Computed values

Calculations on the (010) surface of TiSiO4 [Cmmm] (6.2 Å film) with DFT (LDA) yield an E_surf of 1.07 J/m².
Calculations on a neutral vacant silicon site (site 3 of 5) in ordered Ge0.1Si0.9 [I-4m2, tetragonal] (simulation box of 50 atoms) with DFT-PBEsol (remark: doubtful: a label or description may not fit the structure that was computed) yield an avg. 1NN radial relaxation around the defect (+ outward, − inward) of -0.575 Å and a largest displacement magnitude among host-lattice atoms of 2.042 Å.
Calculations on substitutional indium on the silicon site in ordered Ge0.5Si0.5O2 [Cmmm, orthorhombic] (1 out of 4) with DFT-PBEsol yield a length of lattice vector a of 6.301 Å, a b-axis length of 6.219 Å, a c of 2.864 Å, an avg. dopant–NN distance (6 neighbors) of 2.068 Å and a lattice volume change on a per-atom basis of 7.470 %.
Calculations on a neutral magnesium-on-thallium antisite defect (site 1 of 2) in Mg3Hf3Tl2 intermetallic [Amm2, orthorhombic] (simulation box of 32 atoms) with DFT (LDA) yield an avg. 1NN radial relaxation around the defect (+ outward, − inward) of -0.009 Å and a largest displacement magnitude among host-lattice atoms of 0.044 Å.
Calculations on the scandium indium sulfide ScInS3 [Cm, monoclinic] with DFT-PBE yield a calculated E_gap of 1.12 eV.
Calculations on the cobalt manganese tungsten phosphide Co2MnWP2 [Pmn2_1, orthorhombic] with WC yield a total magnetic moment per atom of 0.57 μB per atom.
Calculations on a (100)-oriented surface of MoGeSi [Pmn2_1, orthorhombic] (6.8 Å thick film) with PET-OMat-S (machine-learned potential) yield an E_surf of 1.86 J/m².
With MACE-MPA-0+D3(BJ) (machine-learned potential), we obtain for ScInAlN3 [P21/m] an E_form of -1.05 eV per atom.
Calculations on a (10-10)-oriented surface of wurtzite GaSb [P6_3mc, hexagonal] (3.7 Å thick film) with DFT-PBEsol yield a VBM depth below vacuum of 4.98 eV. Experimentally, GaSb (F-43m) has an ionisation energy of 4.71 eV (photothreshold).
With DFT (r2SCAN), we obtain for the (100) surface of AlGa2N3 [Imm2] (4.7 Å film) a VBM depth below vacuum of 5.56 eV.
With EAM (force field), we obtain for Ti3WCu4 intermetallic [I4mm, tetragonal] an atomic volume of 14.7 Å³/atom.
Calculations on a two-dimensional structure of ordered BiSbSe0.5Te2.5 [Cm, monoclinic] (layer count 1) with hybrid DFT (HSE06) yield a calculated E_gap of 1.10 eV.